Calculations on Na2TlBiI4Br2 (P1) with PBEsol+D3(BJ) yield a computed Eg^dir of 2.397 eV. Calculations on HfCo3 (Pm-3m) (fixed HfIr3 cell) with DFT (r2SCAN) (remark: without LO-TO splitting) yield an ω_max(Γ) of 176 cm⁻¹. Calculations on Mg2Al2S3Te2 (P-3m1) ((0001) plane strained biaxially by -2.4%, remaining dimensions unchanged) with optB86b-vdW yield an E_strained − E_unstrained of 10.85 meV per atom and an average in-plane normal stress (+ tensile, − compressive) of -3.113 GPa. With PBEsol+SOC, we obtain for CoNi2Cu (R-3m) a magnetization M of 0.67 μB/atom. With DFT (r2SCAN), we obtain for Rh3Ag2Sb (P-3m1) a ρ of 11.32 g/cm3, a mean nearest-neighbour distance of 2.694 Å, a lattice parameter a of 4.469 Å, a c-axis length of 5.478 Å and an Ag-site bond length averaged over the 14 nearest neighbours of 2.916 Å. Calculations on Mg2ZnSTe2 (Imm2) with DFT (r2SCAN) yield a cell volume per atom of 28.2 Å3/atom. Calculations on ordered Ge0.75Sn0.25 (P3m1) with DFT (r2SCAN) (remark: without LO-TO splitting) yield an ω_max(Γ) of 275 cm⁻¹. Calculations on In2GaAlSb4 (I-4) with MGGAC yield a computed bandgap energy of 1.44 eV. With PET-MAD-S 1.6 (machine-learned potential), we obtain for Al3B2P5 (R3m) a second-order elastic constant C44 of 59.84 GPa, a Poisson's ratio νH in the Hill approximation of 0.223, a calculated Vickers hardness (empirical relation) of 9.918 GPa, a polycrystalline longitudinal elastic wave velocity vl of 8.545 km/s, a polycrystalline shear wave velocity of 5.105 km/s and a Debye characteristic temperature from elastic data of 654.7 K. With r2SCAN+D3(BJ)-ATM, we obtain for YFI2 (P6_3/mmc) ((11-20) plane strained biaxially by +3%, remaining dimensions unchanged) an E_strained − E_unstrained of 8.336 meV per atom and an average in-plane normal stress (+ tensile, − compressive) of 1.390 GPa. With TASK, we obtain for BaSnSSe (Pmm2) a hole effective mass (harmonic mean over directions) of 0.260 m0. With PET-OMAD-S (machine-learned potential), we obtain for ordered Bi2S2.5Te0.5 (C2/m) a VRH shear modulus G of 13.35 GPa, a VRH-averaged elastic modulus E of 32.92 GPa, a Poisson's ratio νH in the Hill approximation of 0.233, a polycrystalline longitudinal elastic wave velocity vl of 2.488 km/s, a polycrystalline shear wave velocity of 1.468 km/s and a Debye characteristic temperature from elastic data of 155.7 K. With HSEsol, we obtain for ordered ScZr0.5Ti0.5Au4 (I4/mmm) a cell volume per atom of 17.6 Å3/atom. With MACE-MPA-0 (machine-learned potential), we obtain for AgGaSeTe (Cc) (at 1.5 GPa) a cell volume per atom of 27.7 Å3/atom. Calculations on In6P3AsSb2 (P3m1) (uniaxially strained by -1% along [1-100]) with PET-OMat-S (machine-learned potential) yield a cell volume per atom of 30.1 Å3/atom. Calculations on SrNiSi (P4/nmm) with MACE-MPA-0 (machine-learned potential) yield a highest Gamma-point phonon wavenumber of the calculated cell of 296.0 cm⁻¹.